We ran rVV10 on a sheet of MoSSe (P3m1) (N = 2 layers) and found that its ionization potential is 5.9 eV. We ran HSE on the (11-20) surface of yttrium aluminum nitride YAl3N4 (P3m1) (d_slab = 6.5 Å) and found that its ionization potential is 5.3 eV. When a neutral Te vacancy in a sheet of MoSTe (under +1% of biaxial strain in its plane, 36-atom cell) is calculated with HSE (remark: doubtful), the ionization potential is 4.8 eV. When the (0001) surface of scandium oxide Sc2O3 (P-3m1) (d_slab = 11.1 Å) is calculated with GGA-PBEsol, the ionization potential is 7.0 eV. When the (11-20) surface of Sn2SSe (R-3m) (4.1 Å film) is calculated with GGA-PBEsol, the ionization potential is 4.9 eV. We ran PBEsol+D3 on a sheet of Bi3SbTe6 (Cm) (1 ML) and found that its ionization potential is 5.1 eV. When a (0001)-oriented layered hexagonal AlN surface (d_slab = 12.6 Å) is calculated with GGA-PBEsol, the ionization potential is 5.3 eV. When AlN (P63mc) is measured, the ionisation energy is 9.5 eV (air-exposed epitaxial film, unchanged after sputter and anneal, synchrotron ARUPS). When a (11-20)-oriented Pb5SSe2Te2 surface (R3m) (d_slab = 4.4 Å) is calculated with r²SCAN, the ionization potential is 5.0 eV. When a sheet of hafnium zirconium titanium selenide HfZrTiSe6 (R3) (N = 2 layers) is calculated with rev-vdW-DF2, the ionization potential is 5.6 eV. We ran GGA-PBEsol on a (110) film of indium antimonide InSb (ca. 12 Å thick, outermost antimony exchanged for arsenic) and found that its ionization potential is 4.6 eV. When the (0 1 0) surface of gallium aluminum arsenide Ga4AlAs5 (Cm) (d_slab = 4.1 Å) is calculated with GGA-PBE, the ionization potential is 5.3 eV. When the (100) surface of Ga2AlSbAs2 (I-4m2) (8.2 Å film) is calculated with GGA-PBEsol, the ionization potential is 4.8 eV.